Computed values

ZnS (F-43m), interstitial silver at the 30° Shockley partial with an zinc core, Burgers vector 1/6⟨112⟩, line along ⟨110⟩, glide plane (111), core structure: glide set, unreconstructed, one defect per 15.2 Å of line by HSE06 on r²SCAN geometries (remark: not checked against measurements) -> equilibrium charge state q at the dislocation core for EF = E_VBM + Eg/2 1 e, thermodynamically stable defect charge state in bulk, midgap Fermi level 1 e, (+1/-1) transition level above the bulk valence band maximum for the defect in bulk material 3.23 eV
added Sn atom in hydrogenated amorphous silicon carbide with 42% H (SiC:H), EF − E_VBM = Eg/2 by HSE06 on r²SCAN geometries (remark: not checked against measurements; the glass is a bond-switching model; no lower charge was tried) -> most stable charge state 0.00 e